DFT results

I4/mmm Ca4Sb2O(001) on Fd-3m Si(100), fit 2 | r2SCAN+rVV10 with HSE06 band edges | valence band step from Si to Ca₄Sb₂O: -0.492 eV | conduction band step from Si to Ca₄Sb₂O: -0.244 eV
Rb₃AuO(110) (Pm3̄m) covered by ZnS(110) (F4̄3m) | r2SCAN+rVV10 with HSE06 band edges | valence band step from Rb₃AuO to ZnS: -0.985 eV | conduction band step from Rb₃AuO to ZnS: 1.45 eV
GaF₃(011̄2) (R3̄c) covered by ZnPtF₆(011̄2) (R3̄) | r2SCAN+rVV10 with HSE06 band edges | valence band step from GaF₃ to ZnPtF₆: 2.10 eV | conduction band step from GaF₃ to ZnPtF₆: -1.39 eV
MoTe₂(0001) (P6₃/mmc) covered by KDyS₂(0001) (R3̄m) | r2SCAN+rVV10 with HSE06 band edges (remark: 4f levels left out) | valence band step from MoTe₂ to KDyS₂: 0.724 eV | conduction band step from MoTe₂ to KDyS₂: 2.68 eV
CuGaSe₂(101) (I4̄2d) covered by AgInS₂(101) (I4̄2d), fit 2 | r2SCAN+rVV10 with HSE06 band edges | valence band step from CuGaSe₂ to AgInS₂: -0.623 eV | conduction band step from CuGaSe₂ to AgInS₂: -0.533 eV
Pbcm CaNb2O4(010) on P63/mmc MoSe2(0001) | r2SCAN+rVV10 with HSE06 band edges | valence band step from MoSe₂ to CaNb₂O₄: 1.18 eV | conduction band step from MoSe₂ to CaNb₂O₄: 1.87 eV
P41212 TeO2(100) on Fm-3m MgSe(100) | r2SCAN+rVV10 with HSE06 band edges | valence band step from MgSe to TeO₂: -1.90 eV | conduction band step from MgSe to TeO₂: -0.314 eV
CaMnO₃(010) (Pnma) covered by SnO(001) (P4/nmm) | r2SCAN+rVV10 with HSE06 band edges | valence band step from CaMnO₃ to SnO: 1.56 eV | conduction band step from CaMnO₃ to SnO: -0.106 eV